Simulation summary

Calculations on a single Sb adatom on bare TiN(111), ending in Ti (unreacted with the surface) with DFT-PBEsol (remark: the same calculation in r2SCAN+rVV10 missed its lab check; the slab's magnetism may be an artefact) yield an adsorption energy relative to the isolated gas-phase atom (positive = exothermic) of 5.04 eV.
Calculations on an adsorbed In monomer on Si(100)-(2×1) with one H at each end of every surface dimer (without surface reaction) with rev-vdW-DF2 (remark: the same calculation in r2SCAN+rVV10 missed its lab check) yield an adsorption energy relative to the isolated gas-phase atom (positive = exothermic) of 1.10 eV.
With HSE06+D3(BJ)//r2SCAN+rVV10, we obtain for an isolated Al atom on bare Ge(100) with tilted surface dimers in p(2×2) order (without surface reaction) (remark: the same calculation in r2SCAN+rVV10 missed its lab check) an adsorption energy relative to the isolated gas-phase atom (positive = exothermic) of 2.85 eV.
Calculations on Pt_1 on Ir(111) (without surface reaction) with DFT-PBEsol (remark: the same calculation in r2SCAN+rVV10 missed its lab check; the program warned about an electronic state) yield an adsorption energy relative to the isolated gas-phase atom (positive = exothermic) of 5.40 eV.
Calculations on a single Au adatom on α-cristobalite SiO2(101) with 4.9 single silanols per nm² (without surface reaction) with HSE06+D3(BJ)//r2SCAN+rVV10 (remark: the same calculation in r2SCAN+rVV10 missed its lab check) yield an adsorption energy relative to the isolated gas-phase atom (positive = exothermic) of 0.34 eV.
Calculations on an isolated Co adatom on graphene (without surface reaction) with rev-vdW-DF2 (remark: the same calculation in r2SCAN+rVV10 missed its lab check) yield an adsorption energy relative to the isolated gas-phase atom (positive = exothermic) of 1.15 eV.
With RPBE, we obtain for a single In adatom on bare θ-TaN(0001), ending in Ta (unreacted with the surface) (remark: the same calculation in r2SCAN+rVV10 missed its lab check) an adsorption energy relative to the isolated gas-phase atom (positive = exothermic) of 2.65 eV.
Calculations on a single Ir adatom on monolayer h-BN (without surface reaction) with r2SCAN+rVV10 (remark: this method missed its lab check) yield an adsorption energy relative to the isolated gas-phase atom (positive = exothermic) of 1.06 eV.
Calculations on a single Ni adatom on hydroxylated α-Al2O3(0001), with 15.3 bridging OH per nm² (without surface reaction) with DFT-PBEsol (remark: the same calculation in r2SCAN+rVV10 missed its lab check) yield an adsorption energy relative to the isolated gas-phase atom (positive = exothermic) of 1.49 eV.
Calculations on one adsorbed Ta atom on the bare (100) surface of MgO (without surface reaction) with r2SCAN+rVV10 (remark: this method missed its lab check) yield an adsorption energy relative to the isolated gas-phase atom (positive = exothermic) of 1.95 eV.
Calculations on a single Rh adatom on monolayer MoTe2 (unreacted with the surface) with r2SCAN+rVV10 (remark: this method missed its lab check) yield an adsorption energy relative to the isolated gas-phase atom (positive = exothermic) of 3.06 eV.
Calculations on one adsorbed Ru atom on the bare (110) surface of NiAl (without surface reaction) with RPBE (remark: the same calculation in r2SCAN+rVV10 missed its lab check) yield an adsorption energy relative to the isolated gas-phase atom (positive = exothermic) of 3.90 eV.
With RPBE, we obtain for a single W adatom on Ru(0001), with a quarter layer of O in hcp hollows (2×2) (including reactive configurations with the surface) (remark: the same calculation in r2SCAN+rVV10 missed its lab check; it reacts with the surface, and a lower structure may well be missing) an adsorption energy relative to the isolated gas-phase atom (positive = exothermic) of 7.59 eV.
Calculations on a single Bi adatom on Cu(100) (unreacted with the surface) with r2SCAN+rVV10 (remark: this method missed its lab check) yield an adsorption energy relative to the isolated gas-phase atom (positive = exothermic) of 3.38 eV.
With HSE06+D3(BJ)//r2SCAN+rVV10, we obtain for one Au adatom on the clean monoclinic HfO2(-111) surface (without surface reaction) (remark: the same calculation in r2SCAN+rVV10 missed its lab check) an adsorption energy relative to the isolated gas-phase atom (positive = exothermic) of 1.18 eV.
Calculations on an isolated Ru adatom on O-covered W(110) (0.5 ML O in threefold hollows, 2×1 structure) (including reactive configurations with the surface) with r2SCAN+rVV10 (remark: this method missed its lab check; it reacts with the surface, and a lower structure may well be missing) yield an adsorption energy relative to the isolated gas-phase atom (positive = exothermic) of 4.97 eV.
With HSE06+D3(BJ)//r2SCAN+rVV10, we obtain for a single Ir adatom on bare wurtzite ZnO(10-10) (without surface reaction) (remark: the same calculation in r2SCAN+rVV10 missed its lab check; rests on an intact structure that is metastable against reacting with the surface) an adsorption energy relative to the isolated gas-phase atom (positive = exothermic) of 2.50 eV.
Calculations on Cu_1 on Pt(111) (without surface reaction) with DFT-PBEsol (remark: the same calculation in r2SCAN+rVV10 missed its lab check) yield an adsorption energy relative to the isolated gas-phase atom (positive = exothermic) of 3.60 eV.
With DFT-PBEsol, we obtain for a single Ti_ad on clean W2N(001) (β-Mo2N type, tetragonal) (without surface reaction) (remark: the same calculation in r2SCAN+rVV10 missed its lab check; the surface is metastable, as it has a lower form) an adsorption energy relative to the isolated gas-phase atom (positive = exothermic) of 5.48 eV.
With RPBE, we obtain for an isolated Rh adatom on O-covered Mo(110) (0.5 ML O in threefold hollows, 2×1 structure) (including reactive configurations with the surface) (remark: the same calculation in r2SCAN+rVV10 missed its lab check; it reacts with the surface, and a lower structure may well be missing) an adsorption energy relative to the isolated gas-phase atom (positive = exothermic) of 4.13 eV.
Calculations on a single Rh adatom on bare CoSi2(111), ending in a Si-Co-Si trilayer (including reactive configurations with the surface) with r2SCAN+rVV10 (remark: this method missed its lab check; it reacts with the surface, and a lower structure may well be missing) yield an adsorption energy relative to the isolated gas-phase atom (positive = exothermic) of 6.67 eV.
Calculations on a single W adatom on monolayer 1T-PtSe2 (including any reaction with the surface) with DFT-PBEsol (remark: the same calculation in r2SCAN+rVV10 missed its lab check; includes a reaction with the surface) yield an adsorption energy relative to the isolated gas-phase atom (positive = exothermic) of 7.19 eV.
Calculations on a lone gold adatom on monolayer MoS2 (without surface reaction) with r2SCAN+rVV10 (remark: this method missed its lab check) yield an adsorption energy relative to the isolated gas-phase atom (positive = exothermic) of 1.04 eV.
Calculations on an isolated Pt atom on pristine Pnma-NiSi(010) (b < a, c) (including reactive configurations with the surface) with RPBE (remark: the same calculation in r2SCAN+rVV10 missed its lab check; may include a change of the surface itself; it reacts with the surface, and a lower structure may well be missing; the thin slab distorts; the surface is metastable, as it has a lower form) yield an adsorption energy relative to the isolated gas-phase atom (positive = exothermic) of 5.85 eV.
With DFT-PBEsol, we obtain for Ta_1 on Al(111) (without surface reaction) (remark: the same calculation in r2SCAN+rVV10 missed its lab check) an adsorption energy relative to the isolated gas-phase atom (positive = exothermic) of 5.09 eV.
Calculations on Bi_1 on Co(0001) (without surface reaction) with r2SCAN+rVV10 (remark: this method missed its lab check) yield an adsorption energy relative to the isolated gas-phase atom (positive = exothermic) of 3.57 eV.
With rev-vdW-DF2, we obtain for a lone zinc adatom on monolayer WSe2 (without surface reaction) (remark: the same calculation in r2SCAN+rVV10 missed its lab check) an adsorption energy relative to the isolated gas-phase atom (positive = exothermic) of 0.15 eV.
With DFT-PBEsol, we obtain for one titanium atom adsorbed on the bare (001) face of β-phase Mo2N (without surface reaction) (remark: the same calculation in r2SCAN+rVV10 missed its lab check) an adsorption energy relative to the isolated gas-phase atom (positive = exothermic) of 5.14 eV.
With DFT-PBEsol, we obtain for one adsorbed W atom on the bare (110) surface of InP (including reactive configurations with the surface) (remark: the same calculation in r2SCAN+rVV10 missed its lab check; it reacts with the surface, and a lower structure may well be missing) an adsorption energy relative to the isolated gas-phase atom (positive = exothermic) of 6.32 eV.